First-principles data

[ωB97M-V/SMD//B3LYP-D4] aqueous Cd(OH)(H2O)2-SeH + H3PO4 reaction (Cd–Se cleavage, CdSe cluster model), 3 additional explicit water molecules, 1 M etchant, direct pathway without adduct formation (remark: this method missed its lab check; the metal has fewer neighbors than in many solids, so may react far more easily than its film; the metal may hold too few waters; ωB97M-V's barriers on metals are below measured ones): ΔG‡ at 25 °C (maximum rise in G from the reactants or any prior on- or off-path minimum) = 43.5 kJ mol⁻¹, lg(k/s⁻¹) per bond from Eyring theory at 25 °C and c(etchant) = 1 mol/L = 5.2
[ωB97M-V/C-PCM//B3LYP-D4] the aqueous cleavage of the Ge-H bond of Ge(SiH3)3-H (a cluster model of SiGe) by NH2O⁻, 3 further explicit waters, etchant at 1 mol/L, associative path (remark: this method missed its lab check; ωB97M-V's barriers for Ge and SiGe are far above those from measured etch rates): ΔG‡(25 °C, largest rise from reactants or any earlier minimum) = 125.1 kJ mol⁻¹, lg(k/s⁻¹) per bond from Eyring theory at 25 °C and c(etchant) = 1 mol/L = -9.1
[r2SCAN-D4/SMD//B3LYP-D4] low-k OSG Si-C scission by 2 HF (aqueous, cluster model Si(OH)F2-CH3), +3 explicit H2O, [etchant] = 1 mol/L, preassociated, alternative path 2 (not the lowest), associative (remark: this method missed its lab check): ΔG‡(25 °C, largest rise from reactants or any earlier minimum) = 129.2 kJ mol⁻¹
[ωB97M-V/C-PCM//B3LYP-D4] Si–Ge oxidation by HO2⁻(aq) in SiGe modeled as the Si(GeH3)(OH)F-GeH3 cluster, microsolvated by 3 additional H2O, c(etchant) = 1 mol/L, oxidation in multiple steps (remark: this method missed its lab check; ωB97M-V's barriers for Ge and SiGe are far above those from measured etch rates): ΔG‡(25 °C, largest rise from reactants or any earlier minimum) = 43.3 kJ mol⁻¹, lg(k/s⁻¹) per bond from Eyring theory at 25 °C and c(etchant) = 1 mol/L = 5.2